ReSSe (space group R3m) by PBE+D3(BJ) -> density 9.225 g/cm³, mean distance to the nearest neighbour 2.435 Å, lattice constant a 3.131 Å, lattice constant c 18.91 Å, mean distance from the Re site to its 6 nearest neighbours 2.472 Å
GeSi₃O₈ (space group Cmmm) by HSE06@PBE -> computed smallest direct gap 5.565 eV
RuAsP (space group Pmn2₁) by rev-vdW-DF2 -> shear modulus (Hill average) 120.9 GPa, Young's modulus (Hill average) 291.8 GPa, Poisson's ratio (Hill average) 0.206, longitudinal speed of sound in a polycrystal 6.764 km/s, transverse speed of sound in a polycrystal 4.113 km/s
InAl2P3 (space group Imm2) by GFN1-xTB (tight binding) -> volume 23.0 Å³ per atom
CsCl-type RuSi (space group Pm-3m), -1.5% biaxial strain in the (110) plane by PET-MAD-S 1.6 (machine-learned potential) (remark: without LO-TO splitting) -> top optical phonon 292 cm⁻¹
In2Ga2As3Sb (space group Pm), +3% biaxial strain in the (001) plane by GGA-PBEsol -> lattice constant a 6.135 Å, lattice constant b 4.344 Å, lattice constant c 8.372 Å, density 5.325 g/cm³, mean distance to the nearest neighbour 2.549 Å, shortest distance from In to its first shell of neighbours 2.654 Å
B2 CsCl by PBE+D3(BJ) -> computed band gap 5.23 eV [experimental value: band gap 8.3 eV (CsCl type, mostly low-temperature values)]
NiHgAl₄ intermetallic (space group R-3m), (0001)-plane biaxial strain: -3%, cell clamped out of plane by GGA-PBEsol -> mean distance to the nearest neighbour 2.397 Å, shortest distance from Hg to its first shell of neighbours 2.614 Å, longest distance from Hg to its first shell of neighbours 2.810 Å